{"compound": "BaCu(AsO4)F", "space_group": "P212121", "system": "temperature: 100", "method": "Boltzmann equation in r2SCAN+U", "remark": "without scattering by spins", "average lattice thermal conductivity at 100 K from the Boltzmann transport equation with r2SCAN+U [W m-1 K-1]": 3.86, "r2SCAN+U BTE phonon thermal conductivity κph in the direction of poorest heat conduction at 100 K [W m-1 K-1]": 3.00, "ratio of κph along the most conductive direction to that along the least conductive (100 K, Boltzmann equation, r²SCAN+U)": 1.49}
{"compound": "Cu3ZnV4O14", "space_group": "P1, triclinic", "system": "temperature: 100", "method": "Boltzmann equation in r2SCAN+U", "remark": "without scattering by spins", "average lattice thermal conductivity at 100 K from the Boltzmann transport equation with r2SCAN+U [W m-1 K-1]": 3.70}